LDA run on ordered Sn0.5Ge0.25Si0.25 (P-3m1), (10-10) slab, 14.6 Å layer with hydrogen surface passivation finished: work function = 4.2 eV